Calculated properties

| Compound | Symmetry | Method | Result |
|---|---|---|---|
| tetragonal Zr₂Pd | #140 | r2SCAN | plasma frequency 2.71 eV; rms Fermi velocity 2.31 ×10⁵ m/s; resistivity times mean free path 17.0 ×10⁻¹⁶ Ω m²; lowest plasma frequency 2.60 eV; highest plasma frequency 2.91 eV; resistivity times mean free path along best axis 14.8 ×10⁻¹⁶ Ω m² |
| monoclinic Sr₂Te₃O₈ | #15 | r2SCAN | gap slope with pressure -62.4 meV/GPa; calculated gap slope with log volume 1.21 eV; calculated least direct gap slope with log volume 1.19 eV; hydrostatic bulk modulus 19.4 GPa |